First-principles data

With PET-OMat-S (machine-learned potential), we obtain for Ac (actinium) in Fm$\bar{3}$m, No. 225 a mean atomic volume of 45.4 A^3/atom.
With rVV10, we obtain for SnGeSb$_{4}$Te$_{8}$ in C2/m, No. 12 a unit-cell parameter a of 7.620 Å, a cell parameter along the b axis of 4.399 Å and a lattice constant c of 27.94 Å.
With PBE+D3(BJ), we obtain for WS$_{2}$ (tungsten disulphide) in Cm, No. 8 (remark: doubtful) a static dielectric constant κ of 11.8.
Calculations on Se (selenium) in P3$_{1}$21, No. 152 with DFT-PBEsol yield a unit-cell parameter a of 4.037 Å and a lattice constant c of 5.123 Å. Experiment gives it a = 4.36, c = 4.95 Å (gray (hexagonal)).
With HSE06@PBE, we obtain for the (100) facet of PbLi$_{2}$GeS$_{4}$ in I$\bar{4}$2m, No. 121 (slab thickness = 6.5 Å) a calculated minimum direct band gap of 2.825 eV.
With HSE06@PBE, we obtain for the (11$\bar{2}$0) facet of NaSbSSe in R3m, No. 160 (slab thickness = 4.1 Å) a CBM depth below vacuum of 2.65 eV.
Calculations on WVS4 in P-6m2 with r2SCAN+D3(BJ) yield a D(E) averaged from about 0.4 eV below to about 0.4 eV above E$_{F}$ of 0.174 states/eV per atom, a spin polarization ratio near the Fermi energy of -56.91 % and a largest single-site spin moment (m$_{max}$) of 0.991 Bohr magnetons.
Calculations on the (110) facet of zincblende tin carbide (hydrogen-terminated film, 7.1 Å thick) with DFT (LDA) yield a CBM depth below vacuum of 2.51 eV.